Calculated properties

crystal & symmetry & case & functional & remark & γ_surf [J/m²] \\
\hline
(01-15) rhombohedral AsBSi2 surface & No. 160 & - & r2SCAN+rVV10 & may be polar & 1.51 \\
(21-31) rhombohedral Cu3IrMg2 surface & No. 166 & - & DFT-r2SCAN & - & 1.59 \\
(1 0 -1) monoclinic B8NbP8Si15 surface & No. 5 & - & DFT-r2SCAN & - & 1.65 \\
(0 1 1) monoclinic HfOZr surface & No. 14 & - & DFT-r2SCAN & - & 1.80 \\
(20-23) hexagonal InN2Ti3 surface & No. 194 & - & DFT-r2SCAN & - & 1.71 \\
TlTeF5 & Pnma & (011) surface & r2SCAN+rVV10 & - & 0.28 \\
(1 1 0) monoclinic Cu2HgSeSiTe3 surface & No. 8 & - & r2SCAN+rVV10 & - & 0.49 \\
(21-30) kappa-Hf9Mo4Si surface & - & - & DFT-r2SCAN & - & 2.29 \\
(1 1 0) cubic caesium iodide surface & No. 225 & - & r2SCAN+rVV10 & - & 0.19 \\
Cd4TeSeS2 & I-42m & (110) surface & r2SCAN+rVV10 & - & 0.47 \\
(1 1 1) cubic ytterbium dodecaboride surface & No. 225 & - & r2SCAN+rVV10 & - & 3.42 \\
Pb2GeTeSe2 & P3m1 & (10-12) surface & r2SCAN+rVV10 & - & 0.35 \\